Compound	Case	Functional	Remark	⁶⁷Zn isotropic hf coupling [MHz]	Principal ⁶⁷Zn HFCC (smallest in magnitude) [MHz]	⁶⁷Zn hyperfine principal value (intermediate in magnitude) [MHz]	⁶⁷Zn hyperfine principal value (largest in magnitude) [MHz]
amorphous InGaZnO4	Zn atom (neighbours O at 1.95, 2.00, 2.11, 2.16 and 2.17 Å; nearest metal In at 3.16 Å; 4.5 Å from the defect) at interstitial H (charge 0; as H on metal; nearest metals Zn at 1.8 Å, Zn at 2.4 Å, Ga at 2.4 Å, In at 2.5 Å and In at 2.9 Å)	DFT-r2SCAN	a learned potential made the glass; the isotropic part lacks core polarization; this form is never the stable one in HSE06	-3.5	-1.1	-4.1	-5.3